DFT results

When HfVO4 (space group I-4m2) (-1% biaxial strain in the (001) plane) is calculated with GGA-PBE, the strain normal to the (001) plane is 1.409 %.

We ran GGA-PBEsol on tetragonal AgInFe$_2$Te$_4$ (space group I$\bar{4}$2m) (+0.75% (001) biaxial strain) and found that its strain normal to the (001) plane is -1.094 %.

When tetragonal Ta$_2$PbSiGe$_4$ (space group P$\bar{4}$2m) (+2% (001) biaxial strain) is calculated with GGA-PBE, the strain normal to the (001) plane is -2.760 %.

When tetragonal MnCoNi$_6$ (space group P4/mmm) (-1.6% (001) biaxial strain) is calculated with GGA-PBEsol, the strain normal to the (001) plane is 1.766 %.

When tetragonal NbMoRu$_6$ (space group P4/mmm) (+1% (001) biaxial strain) is calculated with r²SCAN, the strain normal to the (001) plane is -1.058 %.

When tetragonal Mg$_6$CdZnO$_8$ (space group P4/mmm) (+1.5% (001) biaxial strain) is calculated with GGA-PBE, the strain normal to the (001) plane is -1.177 %.

When tetragonal BaCaNb$_2$O$_6$ (space group P4/mmm) (-1% (001) biaxial strain) is calculated with GGA-PBEsol, the strain normal to the (001) plane is 0.661 %.

When tetragonal AlGaAs$_2$ (space group P$\bar{4}$m2) (+1.6% (001) biaxial strain) is calculated with GGA-PBEsol, the strain normal to the (001) plane is -1.566 %.

We ran GGA-PBEsol on tetragonal Ba$_2$HfTe$_4$ (space group I4/mmm) (+2.4% (001) biaxial strain) and found that its strain normal to the (001) plane is -1.302 %.

When tetragonal RuIrGeSi (space group P4mm) (+0.5% (001) biaxial strain) is calculated with GGA-PBEsol, the strain normal to the (001) plane is -0.559 %.

We ran GGA-PBEsol on tetragonal silicon carbide (space group I$\bar{4}$m2) (+2% (001) biaxial strain) and found that its strain normal to the (001) plane is -1.891 %.

We ran GGA-PBE on monoclinic AgCuO$_2$ (space group C2/m) (-3% (001) biaxial strain) (remark: doubtful: the result may have an error that comes from the set-up or the analysis) and found that its strain normal to the (001) plane is 5.951 %.

When tetragonal KCdSb (space group P4/nmm) (-1% (001) biaxial strain) is calculated with GGA-PBEsol, the strain normal to the (001) plane is 0.780 %.

We ran GGA-PBE on tetragonal MgVPCl (space group P4/mmm) (-2.25% (001) biaxial strain) and found that its strain normal to the (001) plane is 0.565 %.

We ran r²SCAN on tetragonal Cr$_2$ZrCN$_2$ (space group I4mm) (-2.4% (001) biaxial strain) and found that its strain normal to the (001) plane is 1.046 %.

When tetragonal ScInAl$_2$N$_4$ (space group I$\bar{4}$) (-1% (001) biaxial strain) is calculated with GGA-PBEsol, the strain normal to the (001) plane is 1.384 %.

We ran r²SCAN on TaVRu2 (space group P4/mmm) (-1.5% biaxial strain in the (001) plane) and found that its strain normal to the (001) plane is 1.711 %.

When tetragonal barium manganese arsenide (space group I4/mmm) (+1% (001) biaxial strain) is calculated with GGA-PBEsol, the strain normal to the (001) plane is -0.951 %.

We ran PBE+D3(BJ) on tetragonal gadolinium oxybromide (space group P4/nmm) (-3% (001) biaxial strain) and found that its strain normal to the (001) plane is 5.608 %.

When TiHfCN (space group P4/mmm) (+1% biaxial strain in the (001) plane) is calculated with GGA-PBEsol, the strain normal to the (001) plane is -0.393 %.

We ran GGA-PBEsol on tetragonal HfZr$_2$GeO$_8$ (space group I$\bar{4}$) (-0.5% (001) biaxial strain) and found that its strain normal to the (001) plane is 0.347 %.

When tetragonal Pb$_3$Ti$_2$SnO$_9$ (space group P4mm) (+0.75% (001) biaxial strain) is calculated with GGA-PBEsol, the strain normal to the (001) plane is -1.566 %.

When tetragonal Mg$_3$Na$_2$P$_2$S (space group P4/mmm) (-2.4% (001) biaxial strain) is calculated with GGA-PBEsol, the strain normal to the (001) plane is 0.969 %.

We ran r²SCAN on tetragonal Ba$_4$BiSb (space group I4mm) (-3% (001) biaxial strain) and found that its strain normal to the (001) plane is 1.442 %.